Simulation summary

crystal & system & method & remark & molecular relaxation energy (gas-phase minimum minus isolated molecule at its crystal geometry) [kJ/mol] \\
\hline
solid Co(C13H14) (C13H14 has SMILES c1c[cH-]c(CCCc2ccc[cH-]2)c1) & molecular crystal, space group Pc, 2 formula units per primitive cell & rev-vdW-DF2 & this method missed its lab check on differences between like compounds; this functional's sublimation energies depend on the pseudopotentials & -0.6 \\